DFT results

Rh2ZnAl in Fm-3m by r2SCAN meta-GGA → DOS near E_F (about ±0.2 eV) 0.260 states/eV per atom, ⟨v_F⟩ 8.419 10⁵ m/s, direction-averaged Drude plasma frequency 6.189 eV, ρ × λ (directional average) 11.46 10⁻¹⁶ Ω m²
TiNb5N6 in R32 by SevenNet-l3i5 (machine-learned potential) → formation energy from the elements -1.17 eV/atom
K2TiTeO6 in Fm-3m, lattice fixed to that of K2HfTeO6 by LDA+U → calculated bandgap energy 1.03 eV
HfV2In4 in I4/mmm by r2SCAN meta-GGA → DOS near E_F (about ±0.2 eV) 0.472 states/eV per atom
ScAl2F9 in P-3m1 by DFT (PBEsol) (remark: doubtful) → hole conductivity effective mass (directional harmonic mean) 2.740 m_e
Eu3Mg2Cu2P4 in P-3m1 by DFT (PBEsol) → DOS near E_F (about ±0.4 eV) 1.867 states/eV per atom, spin polarization near E_F 96.05 %, G_H 51.47 GPa, Hill-averaged Young's modulus 125.1 GPa, C11 153.0 GPa, C12 44.17 GPa
AcInSe2 in R-3m by PBE0-1/3 → calculated bandgap energy 2.92 eV
Sr2Bi2O2S3 in C2/m by MACE-MPA-0 (machine-learned potential) → G_H 15.28 GPa, Hill-averaged Young's modulus 40.15 GPa, ν_VRH 0.314, longitudinal sound velocity v_l (polycrystalline) 3.162 km/s, transverse sound velocity v_t of the polycrystalline aggregate 1.647 km/s, Debye temperature from elastic wave velocities 191.2 K